Calculated properties

PBEsol predicts that Zn4OSe3 (R3m) has an E_form of -0.7 eV per atom.
LDA predicts that ordered GaSe0.875S0.125 (No. 8) (remark: doubtful: it includes the strain energy of another functional's geometry) has an E_form of -0.6 eV per atom.
PBE gives Cd7S5Se2 (No. 160) an E_form of -0.6 eV per atom.
PBEsol gives Ba2TiTaO6 (P4/mmm) an E_form of -3.1 eV per atom.
PBEsol gives thallium sodium silver oxide (TlNa2AgO2) (No. 107) an E_form of -0.8 eV per atom.
PBEsol gives HfSi2N4 (No. 122) (remark: doubtful: it includes the strain energy of another functional's geometry) an E_form of -1.5 eV per atom.
PBEsol gives ordered Sn0.5Si1.5GeC (No. 38) an E_form of 0.4 eV per atom.
PBEsol gives barium aluminum zirconium oxide (BaAl2ZrO6) (No. 155) an E_form of -3.0 eV per atom.